aqueous species SnCl(OH)<sub>2</sub>⁻, trigonal-pyramidal coordination, total spin 0 by ωB97M-V/SMD//B3LYP-D4 with no outer waters → ε<sub>HOMO</sub> -8.441 eV, ε<sub>LUMO</sub> (orbital may be diffuse) 0.905 eV, solvation energy from a continuum solvent model -254.5 kJ/mol, total dipole moment (COM origin) 6.03 D